{"formula": "CuCo", "sg": "P-6m2, no. 187", "xc": "PBEsol", "bulk elastic modulus [GPa]": 195}
{"formula": "WSi2 (tungsten disilicide)", "case": "slab cut parallel to the (0001) plane, ≈9-Å-thick layer", "xc": "PBE", "work function φ [eV]": 4.26}
{"formula": "S (sulfur)", "sg": "Pm-3m, no. 221", "case": "(001)-oriented surface, film thickness 15.2 Å", "xc": "PBEsol", "remark": "doubtful: the cells may differ in a second way, such as a distortion that only some of them made, so their differences needn't come from the stated change", "DOS near EF (about ±0.2 eV) [states/eV per atom]": 0.457}
{"formula": "InGa2Al2As5", "sg": "R3m", "case": "Sn substituting for As (next to 4 Al), 1 in 20", "xc": "PBE", "remark": "doubtful", "M_tot per cell [Bohr magnetons]": 0.478, "largest single-site spin moment (m_max) [Bohr magnetons]": 0.188}
{"formula": "Si2SbAs3O14", "sg": "P3, no. 143", "xc": "PBE", "remark": "doubtful: the cell and its end members may not have kept one structure", "ΔE_mix vs. P63/m SiSb2O7 and P63/m SiAs2O7 [meV per atom]": 8.325}
{"formula": "BP (boron phosphide)", "sg": "P63/mmc, no. 194", "xc": "LDA", "formation energy [eV per atom]": 0.02, "experiment": "BP (cubic, F-43m): formation enthalpy -29 kcal/mol, or -0.629 eV/atom (295 K, from violet phosphorus)"}
{"formula": "InGa2PAs2", "sg": "I-4m2, no. 119", "xc": "r²SCAN+D3(BJ)", "remark": "doubtful: it includes the strain energy of another functional's geometry", "formation energy [eV per atom]": -0.41}
{"formula": "ordered Sc0.75Al0.25N", "sg": "R-3m, no. 166", "case": "(11-20)-oriented surface, film thickness 6.2 Å", "xc": "HSE06", "ionization potential [eV]": 4.27}
{"formula": "Hf3Si2", "sg": "P4/mbm, no. 127", "case": "(100)-oriented surface, film thickness 3.5 Å", "xc": "PBEsol", "surface formation energy [J/m^2]": 2.63}
{"formula": "Sn3Se2Te", "sg": "Immm", "case": "(100) surface, 8.7 Å film", "xc": "LDA", "remark": "doubtful: it includes the strain energy of another functional's geometry", "surface formation energy [J/m^2]": 0.36}
{"formula": "NiCoGeSi", "sg": "Pmc21, no. 26", "xc": "PBEsol", "volume [Å³ per atom]": 12.3}
{"formula": "WTaTe4", "sg": "P-6m2, no. 187", "case": "neutral vacant Te site (next to 3 W), 24-atom cell, chemical potentials of the pure elements", "xc": "rev-vdW-DF2", "defect formation enthalpy ΔHf [eV]": 3.07}